Calculated properties

HSE06 hybrid DFT gives Cr3MnSe4 (space group P2/m) (under uniaxial strain of +3.6% in the [100] direction) a net spin moment of 0.12 μB per atom. DFT (PBEsol) predicts that CrNbCSi (space group R3m) (under biaxial strain of +1% in the (0001) plane) has a net spin moment of 0.12 μB per atom. r2SCAN meta-GGA predicts that CdNiFe4O8 (space group R3m) has a net spin moment of 0.86 μB per atom. DFT (PBEsol) gives Mn2SSe (space group R-3m) (+3.6% biaxial strain in the (11-20) plane) (remark: not the ground state) a net spin moment of 2.16 μB per atom. DFT (PBE) predicts that AgCuCr2Se4 (space group Cm) (+3% biaxial strain in the (001) plane, other dimensions held) has a net spin moment of 0.75 μB per atom. DFT (PBE) gives Nb8Co3Zn (space group C222) a net spin moment of 0.00 μB per atom. DFT (PBE) predicts that LuNi5 (space group P6/mmm) (+1.12% shear strain between [0001] and [11-20]) has a net spin moment of 0.26 μB per atom. LAK gives MnVSb2 (space group P-3m1) a net spin moment of 1.26 μB per atom. DFT (PBE) gives TiNb3Co8 (space group P-4m2) (remark: doubtful) a net spin moment of 0.25 μB per atom. In the lab, LaCoO3 (perovskite, pseudocubic) shows a saturation moment per atom of 0.7 μB (10 K, per Co, at 25 kOe in plane; epitaxial film, tensile-strained on SrTiO3/Si(100), SQUID magnetometry). DFT-LDA gives cubic lanthanum cobaltite (pressurized to 7.5 GPa) (remark: doubtful: the result may owe much to the strain of another method's geometry) a net spin moment of 0.29 μB per atom. rSCAN gives MoSn2S6 (space group C2/m) a net spin moment of 0.18 μB per atom. PBE+U predicts that Hg4MnB2O6 (space group Pnnm) has a net spin moment of 0.38 μB per atom.